We ran DFT (r2SCAN) on the Ru-H pair (Ru on Cu's site and interstitial H) in Cu (Fm-3m) (108-site supercell) (remark: not checked against measurements) and found that its binding energy of the lowest-energy configuration found (positive = attractive) is 0.311 eV.